Simulation summary

Si(OEt)4 adsorbed on a free monolayer of WS2, coverage 0.72 per nm², intact by r2SCAN+rVV10 → closest nonbonded contact between adsorbate H and surface S 2.86 Å